AgCo4 (I4/m), on the lattice of IrCo4 by DFT (r2SCAN) → near-Fermi-level density of states (DOS, window half-width ≈ 0.2 eV) 0.752 states/eV per atom, spin polarisation near the Fermi level -67.60 %, largest on-site spin moment 1.836 Bohr magnetons